{"compound": "In_As close to the HfO2–InAs(001) interface, InAs In-terminated", "system": "1.1 Å into the InAs from interface 2, the lower cation-terminated (001) face of InAs against HfO2, at a site bonded to 4 In", "method": "DFT (r2SCAN)", "remark": "one site in one model; shallow levels aren't counted; includes a wider rearrangement of the stack", "stable charge across the gap of InAs [e]": 4}